Computed values

- InSn2S4 [No. 65]: DFT-r2SCAN states at the Fermi level per eV per atom of its element (In 5s) 0.007, states at the Fermi level per eV per atom of its element (In 5p) 0.004, states at the Fermi level per eV per atom of its element (Sn 5s) 0.26, states at the Fermi level per eV per atom of its element (Sn 5p) 0.14, states at the Fermi level per eV per atom of its element (S 3p) 0.21